DFT results

- CdHg2Zn2Te5 (P1), Li substituting for Zn (site 2 of 2), 1 in 6: DFT (r2SCAN) unit cell dimension a 4.516 angstrom, lattice parameter b 4.516 angstrom, length of lattice vector c 18.60 angstrom, mean dopant–neighbour distance over the 4 closest atoms 2.764 angstrom, relative change in volume per atom -0.044 %
- Al5P4Sb (I-4), C substituting for P, 1 in 16: DFT (r2SCAN) unit cell dimension a 8.784 angstrom, length of lattice vector c 5.566 angstrom, mean dopant–neighbour distance over the 4 closest atoms 2.000 angstrom, relative change in volume per atom -2.671 %
- TiCo2Pt (P42/mmc): DFT (PBEsol) unit cell dimension a 3.669 angstrom, length of lattice vector c 7.378 angstrom
- HfFeB4 (Cmmm), point defect Ga_B (site 2 of 3), substitution level 1/16: DFT (r2SCAN) unit cell dimension a 7.231 angstrom, lattice parameter b 9.185 angstrom, length of lattice vector c 3.267 angstrom, mean dopant–neighbour distance over the 3 closest atoms 1.933 angstrom, relative change in volume per atom 5.713 %
- YMn2GeSi (I4mm): DFT (PBEsol) unit cell dimension a 3.864 angstrom, length of lattice vector c 10.44 angstrom, crystallographic density Dx 6.382 g/cm^3, ⟨dNN⟩ 2.475 angstrom, min. internuclear distance 2.323 angstrom
- LaAg4Zn (F-43m), Li substituting for Ag, 1 in 16: DFT (r2SCAN) unit cell dimension a 7.865 angstrom, mean dopant–neighbour distance over the 6 closest atoms 2.668 angstrom, relative change in volume per atom -0.762 %
- SnGe3Si6 (R3m): DFT (PBEsol) unit cell dimension a 3.964 angstrom, length of lattice vector c 48.72 angstrom
- Pb5SnS5Te (P3m1): r²SCAN+rVV10 unit cell dimension a 4.130 angstrom, length of lattice vector c 22.88 angstrom
- La2Ir4InAs3 (P-4m2): DFT (r2SCAN) unit cell dimension a 4.188 angstrom, length of lattice vector c 11.01 angstrom
- Ba2MgAg3Sn4 (C222), point defect Al_Sn (site 1 of 3), substitution level 1/12: DFT (r2SCAN) unit cell dimension a 6.699 angstrom, lattice parameter b 6.691 angstrom, length of lattice vector c 12.05 angstrom, mean dopant–neighbour distance over the 4 closest atoms 2.748 angstrom, relative change in volume per atom -1.050 %
- HfSn2S6 (P-3m1), point defect As_S (site 1 of 3), substitution level 1/24: r²SCAN+D3(BJ) unit cell dimension a 3.645 angstrom, length of lattice vector c 17.89 angstrom, mean dopant–neighbour distance over the 3 closest atoms 2.719 angstrom, relative change in volume per atom 0.566 %
- LaMoN2 (P4/mmm): DFT (r2SCAN) unit cell dimension a 4.040 angstrom, length of lattice vector c 3.529 angstrom, crystallographic density Dx 7.580 g/cm^3, ⟨dNN⟩ 2.185 angstrom, Mo–neighbour distance averaged over the 4 closest atoms 2.020 angstrom